Calculated properties

w-aluminum nitride, Hf(Al)–Ti(Al) pair, charge 0, spin 1, about C1 symmetry, nucleus: Al with 4 N at 1.82 to 1.90 Å, 3.23 Å from the atom with the most spin
functional: DFT-HSE06
remark: the isotropic part lacks core polarization
principal ²⁷Al hyperfine value (smallest in size): 19.5 MHz
principal ²⁷Al hyperfine value (middle in size): 20.0 MHz
principal ²⁷Al hyperfine value (largest in size): 23.6 MHz

alpha-alumina, Ge(Al)–Mg(Al) pair, charge +1, spin 1/2, about C1 symmetry, nucleus: Al with 6 O at 1.79 to 2.22 Å, 2.22 Å from the atom with the most spin
functional: DFT-HSE06
remark: HSE06, which gave the structure, may spread the hole too far; the isotropic part lacks core polarization
principal ²⁷Al hyperfine value (smallest in size): -15.7 MHz
principal ²⁷Al hyperfine value (middle in size): -19.1 MHz
principal ²⁷Al hyperfine value (largest in size): -19.3 MHz